First-principles data

crystal; system; method; remark; result
N on O's site with added F near the interface of amorphous SiO2 on amorphous InGaZnO4 (model 2); at a depth of 6.4 Å in amorphous InGaZnO4 from interface 1; HSE06; "one site in one model; includes a wider rearrangement of the stack; an unsure charge correction; a nearby site is lower; a lower state of another sort isn't counted; not checked against measurements"; "fluorine binding energy (positive when bound, relative to the free atom) for a charge-conserving reaction at q = +4 2.41 eV; F binding energy with EF at the valence band edge of a-InGaZnO4 (free-atom reference, positive = bound) 2.41 eV"
an N dangling bond (backed by two Si) with added F near the interface of Si4O5N2 on Si(001); 4.5 Å into the amorphous Si4O5N2 from interface 2; r2SCAN; "one site in one model; the site was built around H, so may be tight; a lower structure may be missing; not checked against measurements"; "binding energy relative to an isolated F atom with the Fermi level at the Si valence band maximum (positive = bound) 2.29 eV; E_bind (isolated F atom reference, EF = EV + Eg/2 of Si, > 0 if bound) 1.91 eV; binding energy Eb with respect to a free F atom (EF at the Si CBM, Eb > 0 if bound) 1.53 eV"
a Ge dangling bond (backed by three Ge) with added F near the interface of nitrided GeO2 on Ge(001); 0.9 Å into the Ge from interface 1; r2SCAN; "one site in one model; the site was built around H, so may be tight; a lower structure may be missing; not checked against measurements"; "fluorine binding energy (positive when bound, relative to the free atom) for a charge-conserving reaction at q = 0 4.41 eV; binding energy relative to an isolated F atom with the Fermi level at the Ge valence band maximum (positive = bound) 4.23 eV; E_bind (isolated F atom reference, EF = EV + Eg/2 of Ge, > 0 if bound) 4.10 eV; binding energy Eb with respect to a free F atom (EF at the Ge CBM, Eb > 0 if bound) 3.97 eV"
an O vacancy with added F near the interface of amorphous HfO2 on amorphous InGaZnO4; 0.8 Å into the amorphous InGaZnO4 from interface 1; HISS; "one site in one model; a nearby site is lower; a lower state of another sort isn't counted; includes a wider rearrangement of the stack; a lower structure may be missing; not checked against measurements"; "F binding energy with EF at the valence band edge of a-InGaZnO4 (free-atom reference, positive = bound) 0.68 eV; F binding energy with EF at midgap of a-InGaZnO4 (free-atom reference, positive = bound) 2.46 eV; F binding energy with EF at the conduction band edge of a-InGaZnO4 (free-atom reference, positive = bound) 4.23 eV"
fluorine–oxygen-vacancy complex in the vicinity of the Si(001)–Al2O3 interface; 0.2 Å into the amorphous Al2O3 from interface 1, the upper (001) face of Si against Al2O3; HSE06; "one site in one model; not checked against measurements"; "fluorine binding energy (positive when bound, relative to the free atom) for a charge-conserving reaction at q = 0 3.59 eV; binding energy relative to an isolated F atom with the Fermi level at the Si valence band maximum (positive = bound) 4.67 eV; E_bind (isolated F atom reference, EF = EV + Eg/2 of Si, > 0 if bound) 4.11 eV; binding energy Eb with respect to a free F atom (EF at the Si CBM, Eb > 0 if bound) 4.33 eV"
an O vacancy with added F near the interface of amorphous HfO2 on amorphous In3GaZn2O8; 1.2 Å into the amorphous In3GaZn2O8 from interface 1; HSE06; "one site in one model; not checked against measurements"; fluorine binding energy (positive when bound, relative to the free atom) for a charge-conserving reaction at q = +1 5.46 eV
silicon dangling bond (three carbon neighbors) with added fluorine near the interface between SiO2 and the (1-100) face of 4H-SiC; interface 2, depth 0.4 Å on the 4H-SiC side; r2SCAN; "one site in one model; the site was built around H, so may be tight; a lower structure may be missing; not checked against measurements"; "binding energy relative to an isolated F atom (positive if bound) with the Fermi level at the 4H-SiC valence band maximum 4.42 eV; energy cost of removing the bound F as a free atom with EF at mid-gap of 4H-SiC 5.72 eV; F removal energy referenced to the free atom at EF = Ev + Eg of 4H-SiC (positive if bound) 6.23 eV"
V_O with added F near the a-Al2O3/a-InGaZnO4 interface; at a depth of 2.4 Å in amorphous InGaZnO4 from interface 1; HSE06; "one site in one model; a nearby site is lower; a lower state of another sort isn't counted; a lower structure may be missing; not checked against measurements"; "F binding energy with EF at the valence band edge of a-InGaZnO4 (free-atom reference, positive = bound) 3.00 eV; F binding energy with EF at midgap of a-InGaZnO4 (free-atom reference, positive = bound) 4.31 eV; F binding energy with EF at the conduction band edge of a-InGaZnO4 (free-atom reference, positive = bound) 5.62 eV"
Si dangling bond (backed by three O) with added F near the interface of SiO2 on Si(001); at a depth of 3.1 Å in amorphous SiO2 from interface 1; r2SCAN; "one site in one model; the site was built around H, so may be tight; a lower structure may be missing; not checked against measurements"; "fluorine binding energy (positive when bound, relative to the free atom) for a charge-conserving reaction at q = 0 7.13 eV; binding energy relative to an isolated F atom with the Fermi level at the Si valence band maximum (positive = bound) 7.13 eV; E_bind (isolated F atom reference, EF = EV + Eg/2 of Si, > 0 if bound) 7.13 eV; binding energy Eb with respect to a free F atom (EF at the Si CBM, Eb > 0 if bound) 7.13 eV"
an O vacancy with added F near the interface of amorphous Al2O3 on bixbyite In2O3(001); 7.3 Å into the bixbyite In2O3 from interface 1; r2SCAN; "one site in one model; not checked against measurements"; "fluorine binding energy (positive when bound, relative to the free atom) for a charge-conserving reaction at q = +1 6.05 eV; binding energy relative to an isolated F atom (positive when bound) with the Fermi level at the valence band maximum of bixbyite In2O3 4.16 eV; fluorine binding energy referenced to the isolated atom (Fermi energy at the center of the bixbyite In2O3 bandgap, positive if favorable) 4.99 eV; fluorine binding energy referenced to the isolated atom in the n-type limit (Fermi energy at the CBM of bixbyite In2O3, positive if favorable) 5.82 eV"
Si dangling bond (backed by two Si and one O) with added F near the interface of HfO2/nitrided SiO2 on Si(001); distance from interface 4 0.4 Å, within Si, underside (001) face adjoining SiO2; HSE06; "one site in one model; the site was built around H, so may be tight; a lower structure may be missing; not checked against measurements"; "fluorine binding energy (positive when bound, relative to the free atom) for a charge-conserving reaction at q = 0 6.19 eV; binding energy relative to an isolated F atom with the Fermi level at the Si valence band maximum (positive = bound) 5.95 eV; E_bind (isolated F atom reference, EF = EV + Eg/2 of Si, > 0 if bound) 6.19 eV; binding energy Eb with respect to a free F atom (EF at the Si CBM, Eb > 0 if bound) 6.15 eV"
As dangling bond (back-bonded to two Ga and one In) with added F near the Al2O3/In0.5Ga0.5As(110) interface; 1.0 Å into In0.5Ga0.5As from interface 2, bottom In0.5Ga0.5As (110) face / Al2O3; HISS; "one site in one model; the site was built around H, so may be tight; a lower structure may be missing; the passivant doesn't stay bonded at the defect; the defect moves or rebonds away from this site; not checked against measurements"; F binding energy Eb (free-atom reference, positive if bound, EF at the In0.5Ga0.5As CBM) 3.51 eV
an O vacancy with added F near the interface of SiO2 on Si0.75Ge0.25(001) strained to Si; 1.8 Å into the amorphous SiO2 from interface 1; HSE06; "one site in one model; not checked against measurements"; "fluorine binding energy (positive when bound, relative to the free atom) for a charge-conserving reaction at q = 0 4.26 eV; F binding energy Eb (free-atom reference, positive if bound, EF at the Si0.75Ge0.25 CBM) 4.42 eV"
V_O with added F near the a-Al2O3/a-In3GaZn2O8 interface; at a depth of 2.2 Å in amorphous Al2O3 from interface 1; r2SCAN; "one site in one model; a nearby site is lower; a lower state of another sort isn't counted; a lower structure may be missing; not checked against measurements"; "F binding energy with EF at the valence band edge of a-In3GaZn2O8 (free-atom reference, positive = bound) 4.55 eV; F binding energy with EF at midgap of a-In3GaZn2O8 (free-atom reference, positive = bound) 5.14 eV; F binding energy with EF at the conduction band edge of a-In3GaZn2O8 (free-atom reference, positive = bound) 5.73 eV"
O vacancy with added F near the interface of HfO2/SiO2 on Si0.75Ge0.25(001) strained to Si; 0.1 Å deep in amorphous SiO2, taking interface 1, its contact with the top (001) face of Si0.75Ge0.25, as the origin; r2SCAN; "one site in one model; not checked against measurements"; "fluorine binding energy (positive when bound, relative to the free atom) for a charge-conserving reaction at q = 0 4.05 eV; fluorine binding energy (positive when bound, relative to the free atom) for a charge-conserving reaction at q = -1 6.38 eV; energy gain upon attaching an isolated fluorine atom with the electron chemical potential at the VBM of Si0.75Ge0.25 4.46 eV; energy released on binding a free F atom with the Fermi level in the middle of the Si0.75Ge0.25 band gap 4.18 eV; F binding energy Eb (free-atom reference, positive if bound, EF at the Si0.75Ge0.25 CBM) 4.47 eV"
V_O with added F near the a-HfO2/a-InGa3Zn2O8 interface; at a depth of 0.7 Å in amorphous InGa3Zn2O8 from interface 2; HSE06; "one site in one model; a lower structure may be missing; not checked against measurements"; "F binding energy with EF at the valence band edge of a-InGa3Zn2O8 (free-atom reference, positive = bound) 2.20 eV; F binding energy with EF at midgap of a-InGa3Zn2O8 (free-atom reference, positive = bound) 3.63 eV; F binding energy with EF at the conduction band edge of a-InGa3Zn2O8 (free-atom reference, positive = bound) 5.06 eV"
N vacancy with added F near the interface of Al2O3 on GaN(0001); 1.5 Å from the Al2O3/Ga-face GaN(0001) interface (interface 1), on the GaN side; HISS; "one site in one model; the defect moves or rebonds away from this site; includes a wider rearrangement of the stack; not checked against measurements"; "fluorine binding energy (positive when bound, relative to the free atom) for a charge-conserving reaction at q = +2 4.77 eV; fluorine binding energy (positive when bound, relative to the free atom) for a charge-conserving reaction at q = +1 2.91 eV; energy gain upon attaching an isolated fluorine atom with the electron chemical potential at the VBM of GaN 2.18 eV; energy released on binding a free F atom with the Fermi level in the middle of the GaN band gap 3.98 eV"
a Ge dangling bond (backed by three Ge) with added F near the interface of Al2O3 on Ge(001); 0.5 Å into the Ge from interface 2, the lower (001) face of Ge against Al2O3; HSE06; "one site in one model; the site was built around H, so may be tight; a lower structure may be missing; the defect moves or rebonds away from this site; not checked against measurements"; "fluorine binding energy (positive when bound, relative to the free atom) for a charge-conserving reaction at q = 0 4.31 eV; binding energy relative to an isolated F atom with the Fermi level at the Ge valence band maximum (positive = bound) 4.31 eV; E_bind (isolated F atom reference, EF = EV + Eg/2 of Ge, > 0 if bound) 4.06 eV; binding energy Eb with respect to a free F atom (EF at the Ge CBM, Eb > 0 if bound) 3.72 eV"
an O vacancy with added F near the interface of amorphous Al2O3 on amorphous InGaZn4O7; 0.2 Å into the amorphous Al2O3 from interface 1; HISS; "one site in one model; not checked against measurements"; F binding energy with EF at the conduction band edge of a-InGaZn4O7 (free-atom reference, positive = bound) 5.88 eV
V_O with added F near the a-HfO2/a-In2O3 interface; at a depth of 6.5 Å in amorphous In2O3 from interface 1; HISS; "one site in one model; a lower structure may be missing; not checked against measurements"; "F binding energy with EF at the valence band edge of a-In2O3 (free-atom reference, positive = bound) 2.75 eV; F binding energy with EF at midgap of a-In2O3 (free-atom reference, positive = bound) 4.23 eV; F binding energy with EF at the conduction band edge of a-In2O3 (free-atom reference, positive = bound) 5.71 eV"